Calculated properties

Tb3PSe2 (space group Immm) by r2SCAN meta-GGA (remark: 4f moments left out) → magnetization M 0.00 μ_B/atom